Calculated properties

## charge-compensated Y-doped tetragonal ZrO2 (P42/nmc) with Y on 6.25% of cation sites and vacancies on 1.56% of O sites, Zr30Y2O63 SQS supercell, one configuration, matched to the polar phase's (111) plane at 0% biaxial strain, own lowest-energy orientation
r2SCAN+rVV10 results
remark: this method missed its lab check
mean static dielectric constant at fixed strain: 40.7
static relative permittivity perpendicular to the film plane, strain held fixed, 4-fold axis inclined about 55° to the normal: 39.6
lowest principal static dielectric constant at constant strain: 20.5
intermediate principal component of the static permittivity tensor (clamped): 50.2
ε_max^S (static, largest principal value): 51.3